Compound  System  Method  Remark  Free-surface segregation energy from a substitutional site in bulk Cu (negative if bound) (solute at its most stable site on either fracture surface) [eV]
Zr at the Σ17 (410)[001] symmetric tilt grain boundary in fcc Cu  one solute atom per 0.79 nm²  r²SCAN  not checked against measurements  -0.54